Calculated properties

According to PET-MAD-S 1.6 (machine-learned potential), trigonal ScGa₅N₆ [P3m1, No. 156] has a lowest zone-center optical phonon frequency (negative if imaginary) of 60.26 cm⁻¹.